Calculated properties

Calculations on InAl3PAs3 (Pmm2) with MACE-MPA-0 (machine-learned potential) yield an elastic Debye temperature of 333.9 K. With r2SCAN meta-GGA, we obtain for In2Au4SbBi (F222) (remark: doubtful) a density of states within about 0.4 eV of the Fermi level of 0.386 states/eV per atom. With HSE06 hybrid DFT, we obtain for La2Ni3Pd4 (Fmmm) (remark: doubtful: it includes the strain energy of another functional's geometry) a formation energy of -0.58 eV per atom. With DFT (PBEsol), we obtain for ordered Sn0.4Si0.2Ge0.4 (R3m) ((0001) biaxial strain, ε∥ = +2.4%, ε⊥ = 0) a computed band gap of 0.00 eV. Calculations on SiGe7 (P-4m2) with GFN1-xTB (tight binding) yield a volume of 24.0 Å³ per atom. Calculations on In3AlGaPAs4 (C2) ((100) biaxial strain, ε∥ = -4.5%, ε⊥ = 0) with HSE06 hybrid DFT yield a computed smallest direct gap of 1.648 eV, an energy relative to the unstrained cell of 59.13 meV/atom and a mean in-plane stress, positive in tension of -8.576 GPa. Calculations on Li2MgCdSb2 (lithium magnesium cadmium antimonide) (P-4m2) (fixed Li2MgCdBi2 cell) with DFT (PBEsol) yield a hole mass (harmonic mean over directions) of 0.137 m_e, a shear modulus (Hill average) of 22.96 GPa, a Young's modulus (Hill average) of 54.67 GPa, an elastic constant C11 of 62.46 GPa and an elastic constant C12 of 9.85 GPa. With PET-MAD-S 1.6 (machine-learned potential), we obtain for Ga3B3As4Sb2 (P3m1) a volume of 19.6 Å³ per atom. With B3LYP, we obtain for Hf2Sn3S4Se6 (P3m1) (-1.5% (0001) biaxial strain) a computed band gap of 1.39 eV. Calculations on rutile germanium(IV) oxide (P42/mnm) (+1% uniaxial deformation along [100], cell otherwise fixed) with PET-OMat-S (machine-learned potential) yield an energy relative to the unstrained cell of 0.690 meV/atom and a uniaxial stress, positive in tension of 2.406 GPa. Calculations on BeCdZnSe3 (beryllium cadmium zinc selenide) (Imm2) with DFT (PBEsol) yield a bulk modulus of 64 GPa. With r2SCAN meta-GGA, we obtain for BaIn6Sn2 (P4/mmm) (remark: doubtful: the k-mesh, or the interpolation on it, may be too coarse) a lattice constant a of 4.806 Å and a lattice constant c of 11.51 Å. With PET-MAD-S 1.6 (machine-learned potential), we obtain for MgAu5Zn2 intermetallic (I4/mmm) a shear modulus (Hill average) of 21.07 GPa, a Young's modulus (Hill average) of 59.36 GPa, an elastic constant C11 of 141.5 GPa, an elastic constant C12 of 83.79 GPa, an elastic constant C13 of 99.73 GPa and an elastic constant C33 of 125.2 GPa. With DFT (PBEsol), we obtain for Lu3ScGe4 (lutetium scandium germanide) (Cm) (-2% (010) biaxial strain) a volume of 19.4 Å³ per atom. Calculations on Hf5Pt3 intermetallic (P4/mmm) with PET-OMat-S (machine-learned potential) yield a volume of 19.3 Å³ per atom. With DFT (PBEsol), we obtain for Ti2Co3Al2 intermetallic (R3m) (remark: doubtful: two programs disagree under PBEsol) a magnetic moment of 0.22 μB per atom. Calculations on ZnScAlTe4 (zinc scandium aluminum telluride) (I-4) with PET-OMAD-S (machine-learned potential) yield an elastic constant C44 of 13.75 GPa, a Poisson's ratio (Hill average) of 0.349, a longitudinal speed of sound in a polycrystal of 2.755 km/s, a transverse speed of sound in a polycrystal of 1.325 km/s and an elastic Debye temperature of 139.7 K. With PBEsol+D3(BJ), we obtain for a sheet of InSe (+0.8% uniaxial strain along a shortest lattice vector) (remark: doubtful) a hole mass (harmonic mean over directions) of 3.782 m_e. Calculations on Pt5Ni intermetallic (P4/mmm) (alternating spin-up and spin-down (001) planes) with DFT (PBEsol) yield a lattice constant a of 2.743 Å, a lattice constant c of 11.38 Å, a density of 20.05 g/cm³ and a mean distance to the nearest neighbour of 2.662 Å. With rVV10, we obtain for C4H12P10S8 (P-1) a bulk modulus of 16 GPa. Calculations on PbMg4Se2Te3 (I-4m2) with r2SCAN meta-GGA yield a volume of 32.8 Å³ per atom. Calculations on GaAl5P4As2 (Cm) (+1% (001) biaxial strain) with GFN1-xTB (tight binding) yield an energy relative to the unstrained cell of 1.578 meV/atom and a mean in-plane stress, positive in tension of 1.141 GPa. Calculations on SrCa7Ni4 (P1) with r²SCAN+rVV10 yield a density of states within about 0.4 eV of the Fermi level of 0.786 states/eV per atom. Calculations on auric chloride (P21/c) (+0.5% (001) biaxial strain) with GW (G₀W₀@r²SCAN) yield a computed band gap of 3.63 eV.